Au(110) (Fm-3m)/YbHg(110) (Pm-3m) interface, coincidence cell 2; r²SCAN+rVV10; separation work 2.70 J/m2; minimum interfacial distance 2.84 Å; contact potential difference Φ(Au) − Φ(YbHg) 1.55 eV
BaSnO3(100) (Pm-3m)/CuI(100) (F-43m) heterojunction, coincidence cell 2; r²SCAN+rVV10 with HSE06 band edges; valence band offset of BaSnO3 with respect to CuI -1.51 eV; conduction band offset of BaSnO3 with respect to CuI -1.48 eV
Fe2O3(01-12) (R-3c)/Ga2O3(01-12) (R-3c) heterojunction, coincidence cell 2; r²SCAN+rVV10 with HSE06 band edges; valence band offset of Fe2O3 with respect to Ga2O3 1.03 eV; conduction band offset of Fe2O3 with respect to Ga2O3 -0.163 eV
antiperovskite Ti3AlN; r²SCAN; calculated VBM–CBM gap 0.00 eV
LaAlO3(110) (Pm-3m)/NdGaO3(100) (Pnma) interface; r²SCAN+rVV10; separation work 3.69 J/m2; minimum interfacial distance 1.89 Å; interface dipole (ID) -0.616 eV
Ta7C3 in #173; r²SCAN; bulk modulus 261 GPa
SrO(100) (Fm-3m)/MgTe2O5(001) (Pbcn) heterojunction; r²SCAN+rVV10 with HSE06 band edges; valence band offset of SrO with respect to MgTe2O5 -0.891 eV; conduction band offset of SrO with respect to MgTe2O5 0.612 eV
TlSrInO4 in #11; r²SCAN; E_form -1.86 eV/atom
AlSb(111)B (F-43m)/B(10-11) (R-3m) interface; r²SCAN+rVV10; minimum interfacial distance 2.06 Å; interface dipole (ID) -0.506 eV
I41/amd HfSiO4(100) on I41/amd ZrSiO4(100); r²SCAN+rVV10 with HSE06 band edges; valence band offset of HfSiO4 with respect to ZrSiO4 -0.0943 eV; conduction band offset of HfSiO4 with respect to ZrSiO4 0.706 eV
Fm-3m Ag(110) on I4/mcm W5Si3(110); r²SCAN+rVV10; separation work 2.67 J/m2; minimum interfacial distance 2.68 Å; contact potential difference Φ(Ag) − Φ(W5Si3) -0.397 eV
CuSe2(010) (Pnnm) deposited on SrTa4O11(11-20) (P6322); r²SCAN+rVV10 with HSE06 band edges (remark: this method failed a lab check: a barrier's change between two metals on one substrate); Schottky barrier Φn 2.37 eV; Schottky barrier Φp 2.55 eV
Sb(0001) contact to 1L WSSe (Se side down); r²SCAN+rVV10 with HSE06 band edges (remark: this method failed a lab check: a barrier's change between two contacts, against spectra); Schottky barrier Φn 0.791 eV; Schottky barrier Φp 1.14 eV
Ti(0001) (P63/mmc) deposited on Tb2O2Te(103) (I4/mmm); r²SCAN+rVV10 with HSE06 band edges (remark: this method failed a lab check: a barrier's change between two metals on one substrate; 4f levels left out); Schottky barrier Φn 0.118 eV; Schottky barrier Φp 1.65 eV
KF(100) (Fm-3m)/Sb2S3(100) (Pnma) interface; r²SCAN+rVV10; separation work 0.189 J/m2; minimum interfacial distance 3.15 Å; interface dipole (ID) -0.533 eV
SrS(100) (Fm-3m)/CaCN2(11-20) (R-3m) heterojunction; r²SCAN+rVV10 with HSE06 band edges; valence band offset of SrS with respect to CaCN2 0.723 eV; conduction band offset of SrS with respect to CaCN2 -0.714 eV
Mg2Al2Se5 (2L); r²SCAN+rVV10; kn 36.8 GPa/nm; interfacial shear stiffness 9.60 GPa/nm; interlayer distance between facing atomic planes 3.35 Å
β-Al0.25Ga1.75O3/β-Al1.5In0.5O3 on β-Al0.75In0.5Ga0.75O3(001); a dielectric-dependent hybrid+SOC (remark: this method failed a lab check: barrier for holes); valence band offset of β-Al0.25Ga1.75O3 with respect to β-Al1.5In0.5O3 0.396 eV
high tridymite (silicon dioxide), (11-20) surface plane; r²SCAN; ionisation energy 8.69 eV [experiment: SiO2 (amorphous): ionisation energy 9.4 eV]
LaB6(111) (Pm-3m) deposited on SrCl2(111) (Fm-3m); r²SCAN+rVV10 with HSE06 band edges (remark: this method failed a lab check: a barrier's change between two metals on one substrate); Schottky barrier Φn 2.56 eV; Schottky barrier Φp 4.09 eV
R3m MoS2(0001) on R-3c AlF3(0001); r²SCAN+rVV10; separation work 0.172 J/m2; minimum interfacial distance 2.99 Å; interface dipole (ID) -0.0396 eV
In0.5Ga0.5As/Al0.4375Ga0.5625As0.9375Sb0.0625 on AlAs(001); HSE06+SOC; conduction band offset of Al0.4375Ga0.5625As0.9375Sb0.0625 with respect to In0.5Ga0.5As 0.698 eV; valence band offset of In0.5Ga0.5As with respect to Al0.4375Ga0.5625As0.9375Sb0.0625 0.289 eV; calculated band gap Eg of In0.5Ga0.5As 0.767 eV; calculated band gap Eg of Al0.4375Ga0.5625As0.9375Sb0.0625 1.75 eV
Co(10-10) (P63/mmc)/LiCl(100) (Fm-3m) interface; r²SCAN+rVV10 (remark: this method failed a lab check: work of separation); separation work 0.442 J/m2
Ta2N(10-10) (P-31m) deposited on Si2N2O(100) (Cmc21), coincidence cell 2; r²SCAN+rVV10 with HSE06 band edges (remark: this method failed a lab check: a barrier's change between two metals on one substrate); Schottky barrier Φn 3.35 eV; Schottky barrier Φp 3.30 eV
Fm-3m BaO(100) on P-4m2 Ga2AsP(001) [zincblende (100)]; r²SCAN+rVV10; separation work 1.22 J/m2; minimum interfacial distance 1.90 Å; interface dipole (ID) -3.04 eV
I4/mmm In(101) on P-3m1 HfSe2(0001); r²SCAN+rVV10; minimum interfacial distance 3.22 Å; interface dipole (ID) -1.07 eV
C2/c Ta2O5(100) on P3121 Te(10-10); r²SCAN+rVV10 with HSE06 band edges; valence band offset of Ta2O5 with respect to Te -3.85 eV; conduction band offset of Ta2O5 with respect to Te 0.422 eV
Fm-3m BaO(100) on I4/mcm SrS2(112), fit 4; r²SCAN+rVV10; separation work 0.576 J/m2; minimum interfacial distance 2.40 Å; interface dipole (ID) -1.41 eV
CaO(100) (Fm-3m)/Ca2GeO4(100) (Pnma) interface; r²SCAN+rVV10; separation work 0.959 J/m2; minimum interfacial distance 2.20 Å; interface dipole (ID) 0.777 eV
Ba3Ir/amorphous ZrO2 stack; r²SCAN (remark: a learned potential made the glass; this method failed a lab check: effective work function on HfO₂); eWF 3.56 eV
SrF2(110) (Fm-3m)/LaCuOSe(100) (P4/nmm) interface, coincidence cell 2; r²SCAN+rVV10; separation work 0.859 J/m2; minimum interfacial distance 2.44 Å; interface dipole (ID) -0.680 eV
ZnS(110) (F-43m)/PbSe(110) (Fm-3m) heterojunction; r²SCAN+rVV10 with HSE06 band edges; valence band offset of ZnS with respect to PbSe -1.21 eV; conduction band offset of ZnS with respect to PbSe 1.89 eV